Simulation summary

monoclinic KFeMo₂O₈ (space group C2/c, no. 15) was studied in r²SCAN+U, where its electron DOS mass m_de equals 7.8 m_e, its N_c at 300 K equals 5.5e+20 per cm³, its ΔE to next CB (same spin) equals 0.00 eV, its effective hole mass equals 8.1 m_e, its m_h* (DOS) equals 11 m_e and its effective DOS N_v (T = 300 K) equals 9.7e+20 per cm³.
Within r2SCAN, trigonal Mg₆Ir₂Pt (space group P-3m1, no. 164) is found to have a shear modulus G of 49.1 GPa, a Young's modulus of elasticity of 126 GPa, a ν of 0.28, a calculated density of 8.11 g/cm^3, a bulk modulus (K) of 95.6 GPa and a universal anisotropy index A^U of 1.2.
Within r²SCAN+rVV10, monoclinic CaMgBr₄ (space group P2/m, no. 10) is found to have a b-axis electron effective mass of 0.33 m_e, a conduction-band effective mass 10° off the bc-plane normal of 0.38 m_e and a conduction-band effective mass at 10° from the c axis of 0.55 m_e.
Within r2SCAN, monoclinic La₈IrGa₂ (space group C2/m, no. 12) is found to have a ρλ along the worst axis of 32.9 ×10⁻¹⁶ Ω m².
V5Fe6Ni (space group Immm) was studied in r2SCAN, where its shortest V–Fe distance equals 2.48 angstrom and its shortest Fe–Ni distance equals 2.55 angstrom.
Within r²SCAN+U, inverse spinel nickel cobaltite (space group P4₁22, no. 91) is found to have a cell volume per atom of 9.7 Å³/atom.
Within r²SCAN shifted to the HSE06 gap, K2Np3O8(SeO3)2 (space group P-1) is found to have a long-wavelength refractive index of 1.84, an electronic contribution to the dielectric constant of 3.37, a refractive index at a wavelength of 589 nm of 1.88, a long-wavelength Δn of 0.101, a refractive-index anisotropy at 589 nm of 0.111 and an Abbe number of 25.
Within r2SCAN, tetragonal CeCd(AsO₄)₂ (space group I-4m2, no. 119) is found to have an energy above hull (E_hull) of 4 meV atom⁻¹, a cohesive energy of 4.77 eV per atom and a calculated density of 5.49 g/cm^3.